Crystal  Symmetry  Functional  Shear modulus μ [GPa]  Young's modulus (Y) [GPa]  Poisson's ratio  Mass per unit volume [g/cm³]  Bulk modulus (K) [GPa]  Elastic anisotropy (universal index)
GaCu3Sc4  No. 166  r²SCAN  43.6  113  0.30  5.25  93.6  0.83